Calculated properties

crystal	system	functional	Al Bader charge [e]	total ligand charge from Bader analysis [e]	outward displacement of the Al atom [Å]	d_min(Al–surface) [Å]	number of bonds still linking the Al atom to the surface
sixfold-coordinated site on the α-AlF₃ (01-12) surface	top Al atom (originally bonded to 6 F) carrying 1 CH3COO (the surface has 1 F fewer), 1.92 nm² supercell	r2SCAN+rVV10	2.65	-0.83	-0.13	1.79	5